According to LAK, a sheet of PbAt2 (R-3m) (1 layer) has an electron affinity (EA) of 3.7 eV.

At the BEEF-vdW level, a (101̄0) thin film of Mg₂Ir₃Sb (roughly 8 angstroms thick, using the ordered phase's crystallographic axes) shows a workfunction of 4.4 eV.

According to PBEsol, Ge₄C (R3̄m) has a density of states N(E) averaged over approximately E_F ± 0.2 eV of 0.087 states/eV per atom, a G_VRH of 51.35 GPa, an E_Hill of 128.6 GPa, a single-crystal elastic constant C11 of 145.6 GPa, a single-crystal elastic constant C12 of 57.85 GPa and a single-crystal elastic constant C13 of 42.83 GPa.

According to PBEsol, HgZn4S3Te2 (Cm) has a lowest Γ-point phonon frequency excluding acoustic modes (imaginary reported as negative) of 29.86 cm-1.

According to PBEsol, the (100) surface of Ir2NiO6 (P42/mnm) (6.6 Å film) (remark: doubtful) has a surface energy of 1.8 J m-2.

At the PBEsol level, Ca₂ScAg₄Ge₃ (P4̄m2) shows a volume of 21 Å³/atom.

According to r2SCAN+D3(BJ), an ultrathin sheet of TiCl₂ (titanium dichloride) (R3m) (thickness of 4 layers) has an energy of cleavage of 0.3 J m-2.

At the HSE06 level, BeZnTe₂ (P3m1) shows a ΔH_f of -0.5 eV per atom.

At the HSE03 level, the (010) surface of Y2LuScO6 (P21/c) (10.9 Å film) shows an ionization potential of 6.2 eV.

At the r2SCAN+SOC level, MgLaCuGa₂(100) (I4̄m2) (slab thickness = 6.4 Å) shows a workfunction of 3.5 eV.

At the TM level, the (110) surface of Ti2WNi (P4/mmm) (4.4 Å film) (remark: doubtful) shows a density of states N(E) averaged over approximately E_F ± 0.2 eV of 1.250 states/eV per atom.

According to r²SCAN, Ag₂SiAs₂(110) (I4̄2d) (slab thickness = 12.0 Å) has an ionization potential of 5.2 eV.

At the HISS+SOC level, a (001) thin film of ZrS₂ (zirconium disulfide) (roughly 13 angstroms thick) shows an electron affinity (EA) of 5.2 eV.

At the HLE16 level, Be₂Zn₃SSe₄ (I4̄m2) shows a m_h* (harmonic average over directions) of 0.538 m_0.

According to HSE06, Mg₄Ag₃Sn (R3̄m) has a density of states N(E) averaged over approximately E_F ± 0.2 eV of 0.251 states/eV per atom.

According to PBEsol, Sr₂CuO₂ClI(100) (I4mm) (slab thickness = 5.9 Å) has a density of states N(E) averaged over approximately E_F ± 0.2 eV of 0.450 states/eV per atom.